compound	symmetry	case	method	result
cubic AlNi	Pm3̄m	silicon on a nickel site at an antiphase domain boundary lying on (112), displacement vector 1/2[111̄]	r²SCAN	nearest-neighbour distance of Si at the site closest to the fault plane 2.286 Å; Bader charge on Si in the bulk-like region far from the fault -1.80 e; shortest bond length of Si in the bulk-like region away from the fault 2.557 Å; V_rel (far from the fault) 4.4 Å^3
cubic GaAs	F4̄3m	substitutional Si on the As site at the Ga-core 30° Shockley partial, Burgers vector 1/6⟨112⟩, line along ⟨110⟩, glide plane (111), core structure: glide set, with its core atoms paired along the line, one defect per 16.0 Å of line	r²SCAN	distance between Si and its closest neighboring atom at the core, charge +1 2.33 Å; Loewdin partial charge of the silicon atom at the dislocation core, for overall defect charge +1 -0.08 e; distance of the lowest-energy site from the dislocation core centre, charge state +1 2.1 Å; ΔV/V (Voronoi) of its most favorable site in the clean core (q = +1) 0.6 %
hexagonal GaN	P6₃mc	Si_N at the (0001) extrinsic stacking fault, charge state -1	r²SCAN	nearest-neighbour distance of Si at the site closest to the fault plane 2.189 Å; shortest bond length of Si in the bulk-like region away from the fault 2.19 Å
Ir	Fm-3m	Si on Ir's site at the 1/2⟨110⟩ 60° dislocation, Burgers vector 1/2⟨110⟩, line along ⟨110⟩, glide plane (111), one defect per 8.1 Å of line	GGA-PBEsol	bulk value of the shortest Si bond length 2.67 Å; net charge on the silicon atom from Löwdin population analysis, in the bulk -0.21 e
hexagonal Ru	P6₃/mmc	silicon on the ruthenium site at the prism-plane a-type edge dislocation, 1/3⟨11-20⟩(11̄00) slip system, line direction ξ = [0001], 1 defect per 8.5 Å of line length	GGA-PBEsol	d_NN(Si) at the dislocation core 2.34 Å; net charge of Si at the dislocation core from Löwdin population analysis -0.22 e; distance from the dislocation core center to the most stable site 0.7 Å; excess Voronoi cell volume at its preferred segregation site in the solute-free core 3.6 %
cubic W	Im3̄m	Si solute substituting for W at the 71° mixed dislocation with Burgers vector 1/2⟨111⟩, Burgers vector b = 1/2⟨111⟩, ξ = ⟨111⟩, glide on (110), linear defect density of 1 per 8.2 Å	GGA-PBEsol	d_NN(Si) at the dislocation core 2.44 Å; net charge of Si at the dislocation core from Löwdin population analysis -0.26 e; distance from the dislocation core center to the most stable site 1.3 Å; excess Voronoi cell volume at its preferred segregation site in the solute-free core -3.1 %
cubic Nb	Im3̄m	substitutional Si on the Nb site at the 1/2⟨111⟩ edge dislocation, Burgers vector b = 1/2⟨111⟩, ξ = ⟨112⟩, glide on (110), linear defect density of 1 per 8.0 Å	GGA-PBEsol	bulk value of the shortest Si bond length 2.81 Å; net charge on the silicon atom from Löwdin population analysis, in the bulk -0.37 e
cubic Al	Fm3̄m	substitutional Si on the Al site at the 1/2⟨110⟩ edge dislocation, Burgers vector b = 1/2⟨110⟩, ξ = ⟨112⟩, glide on (111), linear defect density of 1 per 9.8 Å	GGA-PBEsol	bulk value of the shortest Si bond length 2.82 Å; net charge on the silicon atom from Löwdin population analysis, in the bulk 0.05 e